First-principles data

low-density a-InGaZnO$_4$ (ρ = 4.75 g/cm³), O atom (bonded to 1 In, 1 Ga and 1 Zn; 3.53 Å from the defect) at interstitial H (charge -1; as a hydroxyl; nearest metals Zn at 2.6 Å, Zn at 2.6 Å, In at 2.7 Å, Ga at 2.8 Å and Ga at 3.1 Å) by r2SCAN (remark: not checked against measurements; a learned potential made the glass; metals trap two of the electrons, and in HSE06 such forms are almost never as stable as charge +1; without the cell's charged background, about 0.2 eV higher per unit of positive charge; with the core hole its sign may differ) -> O 1s binding energy shift without final-state effects, relative to the O average in the defect-free film -0.13 eV, initial-state O 1s core-level shift (CLS) from the same atom's binding energy in the pristine structure 0.15 eV